* Cu3CoY4 (Pmm2), palladium atom occupying a copper lattice site (site 3 of 3), 1-in-12 replacement: DFT (r2SCAN) substitution energy -1.40 eV
* Y3PtAl3Si2 (P-62m), (10-10) surface, 5.9 Å film: HSE12 (remark: doubtful: it includes the strain energy of another functional's geometry) surface energy 1.31 J/m²
* KHgSe, (001) film, about 7 Å thick (on the ordered crystal's own axes): HSE06@PBE electron affinity 2.11 eV
* Mg5ZnIn2 (C2/m), neutral In-on-Mg antisite (next to 4 In, 6 Mg and 2 Zn), 32-atom cell: DFT-LDA density of states within about 0.4 eV of the Fermi level 0.371 states/eV per atom
* Mn2CoS6 (C2/m): rVV10 density of states within about 0.4 eV of the Fermi level 0.522 states/eV per atom, spin polarisation near the Fermi level 15.88 %, largest spin moment on one atom 2.727 μB
* CuAg8 (C2/m), (100) surface plane, 8.7 Å thick film: SevenNet-0 (machine-learned potential) surface energy 0.88 J/m²
* CoBaSe2O8 (R-3): hybrid DFT (HSE06) calculated widest gap near the Fermi level 4.106 eV, calculated gap between filled and empty levels 4.106 eV, largest spin moment on one atom 2.719 μB
* ReWS3Se (Cm), atomically thin sheet, 3L: MS-PBEl density of states within about 0.2 eV of the Fermi level 0.466 states/eV per atom